Calculated properties

Crystal  Case  Functional  Remark  net W deposition per ALD cycle at 200 °C [atoms/nm²]
thermal atomic layer deposition of W on W(110) using W((CH3)3CN)2(N(CH3)2)2 followed by O2  doses: 10 Pa for 2 s then 100 Pa for 10 s, with 5 s purges  a mean-field microkinetic model on r2SCAN+rVV10//rev-vdW-DF2 (worse than guessing on published processes)  this model missed its lab check; the growth of metal is probably false, as such processes give oxides; the model has no sink for the precursor's carbon, so any that stays limits growth; saturation is unsure, as dense layers rebuild the surface; no growth of W, with solid WO3 favoured; that may be false, as this functional puts deposition too far uphill  0.00